Simulation summary

crystal; space group; system; experiment; functional; result
Ru-Co-Cu compound RuCo2Cu; Imm2, orthorhombic; -4.5% axial strain in the [010] direction; -; DFT-PBEsol; "lattice parameter a 2.587 Å; cell parameter along the b axis 7.773 Å; unit-cell parameter c 4.453 Å; density 10.47 g/cm³; mean nearest-neighbour (NN) spacing 2.447 Å; distance from cobalt to the closest atom in its first coordination shell 2.446 Å"
tetragonal WSi2; -; -; a = 3.2, c = 7.81 Å (C11b), density = 9.857 g/cm³ (tetragonal); DFT-PBE; "lattice parameter a 3.227 Å; unit-cell parameter c 7.865 Å; density 9.729 g/cm³; mean nearest-neighbour (NN) spacing 2.612 Å"
NaSbMn2O6; P4mm, tetragonal; -; -; PBE+U; "lattice parameter a 5.336 Å; unit-cell parameter c 4.154 Å"
anatase TiO2; I41/amd; +1% uniaxial strain along [110]; unstrained TiO2 (anatase, I41/amd): a = 3.78, c = 9.52 Å, density = 3.89 g/cm³; DFT-PBE; "lattice parameter a 3.815 Å; unit-cell parameter c 9.669 Å; density 3.771 g/cm³; mean nearest-neighbour (NN) spacing 1.952 Å; distance from oxygen to the closest atom in its first coordination shell 1.952 Å; maximum first-shell O–neighbour separation r_max 2.001 Å"